DFT results

Task: estimate the r²SCAN result for the S_Si-Se_Si associate in Si (silicon) (charge state 0, C_3v symmetry).
Answer: mean distance from S to 3 Si neighbours (for the defect's S, 64-site cell, one k-point) 2.298 Å and net spin moment 0 μB

Q: What does rev-vdW-DF2//r2SCAN+rVV10 give for the reaction S(g) → S(surface) on Ag(111) slab, initially bare, with S surface coverage of 6.9 atoms per square nanometre (0.86 nm² supercell) (remark: r2SCAN+rVV10 missed its lab check; a rebuilt layer, which a real surface needn't reach)?
A: The mean reaction energy (from zero up to this coverage) is -3.63 eV.

Q: What does HSE give for oxygen interstitial (O_i) in amorphous InGaZnO4 (site whose relaxed geometry at charge 0 is a peroxide anion, cation neighbors Ga at 1.95 and 2.16 Å for one O, Zn at 1.99 Å and Ga at 2.03 Å for its partner) (remark: a learned potential made the glass; not checked against measurements, and a related check on crystals missed; the RPA puts such levels lower in energy; one site in one model; includes a lasting rearrangement of the glass)?
A: The transition level below conduction band (0/-2) is 0.61 eV.

Task: estimate the RPBE on rescaled r2SCAN geometries result for a free-standing 1.28 nm thick (0001) film of WC [P-6m2] (9 atomic layers, both faces W-terminated, with 6.8 H atoms/nm² adsorbed in an ordered layer on the top face) (remark: not checked against measurements).
Answer: adsorption energy per H atom (against ½ H2, negative if bound, without zero-point energy) -0.63 eV